In2Mg6Sr (space group P4/mmm)
functional: r2SCAN
lowest zone-centre optic mode frequency (negative when imaginary): 65.12 cm^-1